Relaxed structures from a DFT study of a Ga vacancy near the interface of SiO2 on GaN(1-100)

They can include metastable forms and reference structures, such as a clean host or a free molecule. Learned potentials proposed many of the starting structures, and made any amorphous part.

A periodic cell (Ga159H8N160O140Si70, charge -1, net moment 2 μB), relaxed in HSE06:
537
Lattice="12.7344 10.3688 0 -12.7344 10.3688 0 -0.7418 0.9081 25.2844" pbc="T T T"
N -1.837 4.704 0.417
N -1.837 15.077 0.421
Ga -1.826 2.73 0.597
N 4.577 4.839 0.636
Ga 1.395 8.045 0.61
N 10.855 9.895 0.648
N -11.266 10.042 0.602
N 1.467 10.036 0.601
Ga -1.827 13.103 0.609
N 4.581 15.208 0.63
Ga 1.399 18.421 0.605
Ga 1.409 2.797 0.693
N -5.018 4.61 0.698
N 1.4 4.749 0.675
Ga -1.801 7.937 0.662
Ga -4.993 8.021 0.705
Ga 7.739 8.018 0.699
N -1.88 9.892 0.656
Ga 1.417 13.17 0.672
N -5.018 14.983 0.706
N 1.404 15.123 0.662
Ga -1.799 18.307 0.657
Ga -8.177 8.06 0.809
Ga 4.554 8.056 0.81
N -8.107 10.016 0.832
N 4.624 10.012 0.829
Ga 4.601 13.249 0.802
Ga -8.135 13.251 0.816
N -5.032 9.99 0.914
N 7.699 9.989 0.906
Ga 7.735 13.065 0.942
Ga -5 13.071 0.96
Ga -0.21 0.242 1.501
Ga -3.393 5.36 1.548
Ga -0.249 5.421 1.476
Ga -0.21 10.609 1.505
Ga -0.244 15.803 1.471
N -0.221 2.192 1.573
Ga 2.971 5.48 1.602
N -3.389 7.307 1.628
N -0.182 7.372 1.588
N -0.205 12.561 1.558
Ga -3.392 15.738 1.558
Ga 2.973 15.853 1.596
N -3.392 17.686 1.621
N -0.176 17.755 1.58
Ga -6.56 5.427 1.656
Ga 6.174 5.426 1.664
N -6.571 7.369 1.689
N 2.921 7.422 1.674
N 6.16 7.37 1.689
Ga -3.384 10.586 1.74
Ga 9.349 10.582 1.725
Ga -9.743 10.654 1.697
Ga 2.989 10.652 1.693
N -3.325 12.532 1.744
N 9.407 12.527 1.722
N -9.75 12.604 1.687
N 2.988 12.603 1.678
N 2.925 17.795 1.672
Ga -6.583 10.64 1.847
Ga 6.149 10.635 1.839
N -6.619 12.579 1.845
N 6.117 12.575 1.831
N -0.215 15.17 3.336
Ga -0.224 2.817 3.418
N -3.385 4.768 3.417
N -0.229 4.782 3.35
N 2.974 4.809 3.437
Ga -0.198 7.993 3.426
N -0.198 9.953 3.373
Ga -0.176 13.227 3.393
N -3.386 15.157 3.419
N 2.977 15.182 3.431
Ga -0.201 18.383 3.422
N -0.2 20.35 3.372
Ga -3.36 2.815 3.522
Ga 2.97 2.853 3.509
Ga -9.788 8.028 3.505
Ga -6.572 7.999 3.53
Ga -3.387 7.958 3.47
Ga 2.943 8.023 3.505
Ga 6.162 7.997 3.53
Ga 9.355 7.973 3.466
N -3.386 9.911 3.529
N 9.349 9.935 3.522
N -9.763 9.985 3.5
N 2.966 9.982 3.498
Ga 2.98 13.227 3.497
N -6.58 15.172 3.499
N 6.155 15.167 3.492
N -6.583 9.947 3.613
N 6.147 9.949 3.609
Ga -6.583 13.222 3.626
Ga -3.395 13.225 3.555
Ga 6.153 13.218 3.607
N -1.757 12.462 4.176
Ga -1.788 5.41 4.349
Ga 1.354 5.419 4.343
Ga 1.354 15.812 4.339
N -1.772 2.173 4.41
N 1.357 2.207 4.379
Ga -4.965 5.413 4.393
Ga 4.551 5.441 4.407
N -8.191 7.387 4.425
N -4.971 7.352 4.421
N -1.776 7.359 4.388
N 1.359 7.369 4.412
N 4.54 7.388 4.425
N 7.764 7.37 4.42
Ga -1.771 10.54 4.397
Ga -11.378 10.619 4.374
Ga 1.351 10.613 4.372
Ga 10.964 10.577 4.387
N 1.368 12.573 4.367
N 7.776 12.553 4.445
Ga -4.96 15.792 4.408
Ga -1.779 15.783 4.382
Ga 4.55 15.812 4.403
N -1.772 17.763 4.359
N 1.361 17.759 4.41
Ga -8.19 10.617 4.465
Ga -4.961 10.595 4.468
Ga 4.54 10.612 4.459
Ga 7.77 10.591 4.456
N -8.201 12.571 4.46
N -4.966 12.551 4.457
N 4.541 12.569 4.455
Ga -1.795 2.817 6.237
Ga 1.359 2.828 6.221
N -4.972 4.774 6.232
N -1.798 4.775 6.199
N 1.362 4.786 6.194
N 4.555 4.797 6.241
Ga -1.786 7.993 6.238
Ga 1.371 8.004 6.249
N -1.793 9.946 6.226
N 10.952 9.944 6.222
N -11.362 9.978 6.211
N 1.366 9.956 6.206
Ga 1.378 13.237 6.183
N -4.975 15.15 6.233
N 1.379 15.171 6.184
N 4.563 15.161 6.237
N -1.773 15.279 6.178
Ga -1.777 18.327 6.232
Ga -8.183 8.019 6.27
Ga -4.975 8.004 6.261
Ga 4.546 8.011 6.27
Ga 7.765 7.997 6.266
N -4.979 9.937 6.273
N -8.186 9.966 6.277
N 4.54 9.964 6.273
N 7.755 9.958 6.275
Ga -8.184 13.21 6.28
Ga -4.922 13.187 6.303
Ga 4.556 13.209 6.271
Ga 7.768 13.189 6.271
Ga 1.373 18.388 6.254
Ga -0.219 5.416 7.147
Ga 2.952 5.426 7.139
N -9.793 12.563 7.148
N 2.951 12.563 7.138
Ga -3.327 15.732 7.124
Ga -0.247 15.778 7.12
Ga 2.952 15.805 7.136
N -0.219 2.182 7.155
Ga -3.379 5.408 7.154
N -6.585 7.367 7.168
N -3.37 7.355 7.158
N -0.201 7.368 7.203
N 2.95 7.379 7.202
N 6.144 7.373 7.167
Ga -9.784 10.609 7.162
Ga -6.572 10.617 7.16
Ga -3.384 10.647 7.17
Ga -0.226 10.555 7.151
Ga 2.939 10.606 7.157
Ga 6.149 10.598 7.16
Ga 9.367 10.585 7.154
N 9.356 12.549 7.181
N -6.598 12.567 7.161
N 6.161 12.558 7.162
Ga -6.557 15.784 7.151
Ga 6.166 15.79 7.151
N -3.379 17.739 7.162
N -0.176 17.761 7.213
N 2.961 17.755 7.201
Ga -0.21 20.958 7.155
N -3.486 12.501 7.262
N -0.024 12.475 7.257
Ga -0.225 2.825 8.979
N -3.384 4.771 8.996
N -0.223 4.783 8.991
N 2.952 4.79 8.973
Ga -6.588 8.015 9.003
Ga -3.365 8.007 8.988
Ga 6.143 8.005 9.003
N -3.379 9.942 9.001
N -0.212 9.944 8.993
N -9.778 9.968 8.992
N -6.586 9.962 8.984
N 2.947 9.967 8.987
N 6.14 9.959 8.983
N 9.351 9.967 8.992
Ga -9.773 13.199 8.969
Ga -6.559 13.197 8.99
Ga -3.397 13.189 8.986
Ga -0.264 13.23 9.005
Ga 2.948 13.203 8.961
Ga 6.16 13.201 8.989
Ga 9.34 13.19 9.017
N -3.383 15.15 9.001
N -6.567 15.156 8.995
N -0.222 15.168 8.991
N 2.953 15.161 8.968
N 6.168 15.153 8.991
Ga -3.367 18.371 8.978
N -0.205 20.335 8.994
Ga -0.185 8.001 9.06
Ga 2.952 8.02 9.056
Ga -0.18 18.382 9.051
Ga 2.957 18.392 9.056
N -1.803 2.194 9.94
N 1.367 2.175 9.862
Ga -4.968 5.397 9.932
Ga -1.808 5.4 9.949
Ga 1.369 5.446 9.905
Ga 4.56 5.432 9.872
N -4.973 7.346 9.86
N 7.76 7.354 9.863
Ga -11.356 10.578 9.933
Ga -8.179 10.592 9.903
Ga -4.988 10.632 9.868
Ga -1.799 10.604 9.904
Ga 1.367 10.58 9.928
Ga 4.544 10.588 9.9
Ga 7.735 10.614 9.868
Ga 10.943 10.601 9.906
N 1.359 12.546 9.859
N 4.557 12.549 9.86
N -8.172 12.552 9.87
N 7.735 12.572 9.948
Ga -4.96 15.763 9.928
Ga -1.815 15.779 9.94
Ga 1.364 15.822 9.9
Ga 4.555 15.805 9.869
N -1.783 7.349 9.953
N -8.183 7.386 9.978
N 4.545 7.385 9.979
N -5.009 12.58 9.988
N -1.81 12.561 9.955
N -1.781 17.736 9.951
N 1.399 7.391 10.079
N 1.404 17.767 10.082
Ga 1.374 2.866 11.636
Ga -4.963 8.032 11.639
Ga 7.77 8.028 11.64
Ga 1.37 13.238 11.635
N 1.357 4.829 11.717
N 4.558 4.799 11.679
N -1.788 9.947 11.725
N -8.204 9.955 11.725
N -5.016 9.973 11.672
N 4.527 9.955 11.722
N 7.717 9.974 11.67
N 10.946 9.951 11.724
Ga -8.181 13.209 11.666
Ga 4.548 13.21 11.657
N 1.36 15.201 11.715
N 4.56 15.167 11.673
Ga -1.797 2.841 11.773
N -4.949 4.769 11.795
N -1.832 4.788 11.805
Ga -8.158 8.021 11.839
Ga -1.781 8.001 11.768
Ga 4.573 8.019 11.839
N -11.35 9.93 11.759
N 1.38 9.929 11.754
Ga -5.027 13.2 11.822
Ga -1.805 13.215 11.778
Ga 7.711 13.196 11.806
N -4.95 15.145 11.806
N -1.83 15.165 11.804
Ga -1.78 18.371 11.766
Ga 1.407 8.009 12.008
Ga 1.409 18.378 12.007
N -9.789 12.594 12.52
N 2.946 12.593 12.514
N -0.168 2.143 12.612
N -6.485 7.327 12.606
N 6.246 7.331 12.609
N -3.416 7.416 12.646
Ga -3.414 10.579 12.586
Ga 9.321 10.576 12.585
N -0.167 12.514 12.615
N 9.333 12.51 12.635
Ga 6.144 15.74 12.644
Ga 2.982 15.775 12.648
N -3.416 17.792 12.647
Ga -0.217 5.365 12.745
Ga 2.982 5.406 12.651
Ga -6.601 10.543 12.661
Ga -0.208 10.544 12.687
Ga 6.13 10.54 12.656
Ga -9.774 10.612 12.712
Ga 2.955 10.611 12.708
N -6.653 12.504 12.74
N -3.401 12.511 12.652
N 6.087 12.504 12.717
Ga -6.59 15.74 12.651
Ga -0.217 15.735 12.743
Ga -0.204 20.91 12.688
Ga -3.396 5.436 12.808
Ga -3.393 15.809 12.806
N -0.245 7.319 12.905
N -0.244 17.691 12.905
N 3.1 7.366 13.104
N 3.103 17.732 13.101
H -3.366 12.774 13.636
H 9.36 12.78 13.617
O 2.891 14.81 14.149
Si 0.032 2.76 14.239
O -0.193 4.339 14.248
O 2.869 4.444 14.153
Si -6.361 7.961 14.248
Si 6.372 7.966 14.249
Si -3.519 8.177 14.247
O -6.641 9.529 14.182
O 6.092 9.535 14.181
O -3.573 9.768 14.184
O 9.157 9.775 14.184
H -9.851 10.28 14.195
H 2.881 10.278 14.191
Si 0.041 13.131 14.24
Si -9.851 13.228 14.159
Si 2.895 13.226 14.154
O -0.178 14.71 14.248
O -6.764 14.774 14.183
O 5.985 14.77 14.173
Si -3.519 18.551 14.248
O -0.229 9.611 14.262
Si -6.995 13.204 14.336
Si 5.753 13.202 14.319
O -0.228 19.982 14.265
Si -0.588 8.075 14.505
Si -0.588 18.446 14.506
O -3.286 5.042 14.592
O -3.26 15.428 14.592
O 1.498 2.298 14.781
O -8.479 12.723 14.828
O 1.51 12.668 14.78
O 4.272 12.715 14.811
O -7.522 7.074 14.942
O 5.211 7.082 14.946
Si 3.635 7.481 14.878
O -4.906 7.599 14.885
O 7.827 7.606 14.886
O -2.131 7.752 14.932
Si 3.637 17.845 14.874
O -2.132 18.132 14.935
O -1.091 1.937 15.056
O -1.079 12.307 15.06
O 6.667 12.53 15.435
O -6.094 12.531 15.461
O -9.045 8.909 15.676
O 3.686 8.914 15.681
O 2.852 6.45 15.839
O 0.158 7.391 15.755
O 2.851 16.816 15.835
O 0.155 17.756 15.755
Si -3.386 4.725 16.163
Si -3.374 15.1 16.157
O -4.844 4.15 16.52
O -4.835 14.521 16.49
Si -1.374 2.313 16.595
O -2.358 3.559 16.601
Si -1.367 12.686 16.597
O -2.35 13.933 16.601
Si -5.471 13.099 16.829
Si 7.255 13.088 16.824
O -4.492 11.88 17.155
O 8.232 11.872 17.162
O 0.024 2.734 17.27
O -3.135 5.887 17.256
Si -8.837 9.158 17.279
Si 3.897 9.162 17.284
O 0.031 13.105 17.273
O -3.136 16.255 17.262
Si 0.096 7.59 17.372
O -1.963 11.427 17.408
O 10.765 11.421 17.404
Si 0.095 17.956 17.372
Si 2.785 6.418 17.468
Si 2.784 16.784 17.463
O 0.401 9.164 17.584
O -9.939 10.288 17.643
O 2.796 10.293 17.65
O 0.399 19.529 17.583
O 1.245 6.591 17.925
O 1.245 16.957 17.923
O -9.104 7.704 17.957
O 3.629 7.709 17.961
O -7.451 9.626 17.999
O 5.283 9.628 18.007
O 6.273 13.341 18.064
O -6.42 13.376 18.089
O 3.412 15.464 18.146
O 3.415 5.101 18.151
O -1.252 7.291 18.185
Si -3.373 11.471 18.198
Si 9.359 11.471 18.2
O -1.25 17.655 18.19
Si -11.291 9.986 18.479
Si 1.443 9.99 18.483
Si -2.619 6.555 18.626
Si -2.62 16.923 18.63
Si 0.437 2.506 18.81
O -3.702 10.047 18.8
O 9.031 10.05 18.81
Si 0.435 12.878 18.816
O 1.658 3.456 19.116
O -3.787 7.538 19.142
O -11.918 11.335 19.055
O 0.817 11.338 19.061
O 1.649 13.833 19.13
O -3.788 17.908 19.143
Si 3.106 4.039 19.343
O -3.313 12.621 19.336
O 9.426 12.628 19.33
Si 3.1 14.414 19.346
O -8.569 13.205 19.397
O 4.154 13.206 19.415
Si 5.736 12.947 19.524
Si -6.986 12.952 19.529
Si -7.103 9.867 19.59
Si 5.628 9.862 19.6
O 1.845 9.012 19.679
O 1.849 19.378 19.674
O -0.768 2.941 19.77
Si -4.177 8.927 19.84
Si 8.557 8.926 19.845
O -6.684 11.406 19.815
O 6.037 11.404 19.832
O -0.776 13.311 19.768
O -2.301 5.623 19.936
O -2.306 15.991 19.941
O -5.792 9.005 20.04
O 6.943 9.005 20.048
Si -2.128 2.408 20.431
Si -2.132 12.774 20.434
O -8.419 9.599 20.515
O 4.313 9.582 20.524
O 6.406 13.797 20.734
O 3.115 4.703 20.805
Si -9.807 8.804 20.837
Si 2.922 8.788 20.84
O -6.338 13.787 20.761
O 3.111 15.092 20.8
O 3.335 7.252 20.921
O 3.348 17.64 20.933
O -1.837 11.294 20.968
O 10.893 11.295 20.964
O -4.564 5.338 21.159
O 5.478 5.816 21.232
O -3.313 9.124 21.212
O 9.426 9.119 21.214
O -4.569 15.702 21.163
O 5.483 16.188 21.223
Si -2.963 5.096 21.326
Si -2.969 15.462 21.331
O -2.63 3.517 21.483
Si 3.882 5.897 21.534
O -2.635 13.883 21.486
Si 6.699 15.162 21.543
Si 3.888 16.277 21.532
Si -6.039 15.159 21.556
O -0.68 8.998 21.783
Si -2.022 9.926 21.802
O -0.67 19.377 21.777
Si -2.018 20.295 21.798
O -10.669 9.183 22.137
O 2.058 9.156 22.142
O -2.382 5.776 22.71
O -2.389 16.141 22.715
Si 0.582 9.296 22.794
Si 0.589 19.681 22.79
O 3.484 5.801 23.11
O -12.413 10.895 23.119
O 0.32 10.881 23.118
O 3.491 16.172 23.108
O -6.024 15.05 23.176
O 6.709 15.051 23.165
O -2.209 10.435 23.315
O 10.529 10.434 23.312
O -4.521 11.049 23.839
O 8.215 11.046 23.833
O 2.635 11.257 23.849
O -4.459 6.603 23.948
O -7.3 11.084 23.899
O 5.431 11.075 23.892
O -10.098 11.274 23.854
O -4.462 16.977 23.954
Si -2.855 6.469 24.11
O -7.097 6.817 24.128
O 5.632 6.814 24.133
Si -2.857 16.837 24.114
O 0.564 18.818 24.148
O 0.553 8.438 24.155
Si -5.829 5.854 24.255
Si -2.99 11.408 24.302
Si 9.746 11.408 24.294
Si -11.631 11.669 24.27
Si 1.104 11.658 24.265
Si -5.83 16.224 24.264
O -2.645 2.601 24.369
O 0.794 2.861 24.372
Si 4.043 6.621 24.376
O -2.297 7.927 24.378
O -2.646 12.97 24.381
O 0.804 13.221 24.359
Si 4.048 16.994 24.372
O -2.294 18.295 24.375
O -9.244 8.104 24.525
O 3.484 8.099 24.527
H -5.693 8.734 24.474
H 7.024 8.738 24.467
Si -8.698 11.679 24.513
Si 4.034 11.67 24.507
O 4.077 13.263 24.546
Si -5.869 11.545 24.561
Si 6.863 11.539 24.551
O -8.652 13.271 24.556
O -5.773 13.116 24.68
O 6.951 13.111 24.662
H 0.69 5.992 24.995
H 0.697 16.371 24.984
